Computed values

r2SCAN+U run on Rb₂FeP₂O₆ (C2/m, #12) finished: energy above hull = 41 meV/atom, density = 4.14 g/cm³
r2SCAN + spin-orbit coupling run on Sc₂O₂Se (P3̄m1, #164) finished: r2SCAN gap with the coupling = 1.29 eV
r2SCAN+rVV10 run on C₂H₇CuNO₆P₂ (P2₁/c, #14) finished: Neel temperature = 0.54 K, mean field temperature = 4.1 K, Curie Weiss temperature = -4.1 K, magnon bandwidth = 1.5 meV, fastest magnon speed = 0.93 km/s
DFT (r2SCAN) run on Er6Zn23 (Fm-3m) finished: absorption of a small sphere in water (400 to 700 nm) = 12 μm²/μm³, absorption of a small sphere in water (700 to 1350 nm) = 3.6 μm²/μm³
DFT (r2SCAN) run on Mg₁₄ZnBi (Amm2, #38) finished: field gradient Vzz (Zn) = 3.00 ×10²¹ V/m², field gradient's asymmetry (Zn) = 0.18, quadrupole coupling size (Zn) = 8.86 MHz, highest NQR line (Zn) = 2.64 MHz, field gradient Vzz (Bi) = 6.16 ×10²¹ V/m², field gradient's asymmetry (Bi) = 0.78
r2SCAN + spin-orbit coupling run on LiMg₂OsH₇ (P6₃/mmc, #194) finished: valence spin splitting = 0.00 meV, valence spin splitting coefficient α = 0.00 eV Å, conduction spin splitting = 0.00 meV, conduction spin splitting coefficient α = 0.00 eV Å
r2SCAN+rVV10 run on C₁₂H₁₂N₂O₇ (P2₁2₁2, #18) finished: mean electron effective mass = 2.80 electron masses
DFT (r2SCAN) run on Mn₃Bi₂Se₂ (C2/m, #12) finished: states at the Fermi level = 0.30 per eV per atom